Simulation summary

Crystal  Case  Functional  Remark  d(C–F) [Å]  r(C-C) [Å]  Height along the surface normal, measured from the adsorbate-free slab's topmost heavy atom [Å]
bare (0001) face of beta-Si3N4  C atom (bonded to 2 F and C) of intact adsorbed hexafluorobutadiene, adsorption density 0.67 nm⁻²  r2SCAN+rVV10  the surface is metastable, as it has a lower form; at best metastable, as a reacted form is lower  1.30  1.32  3.3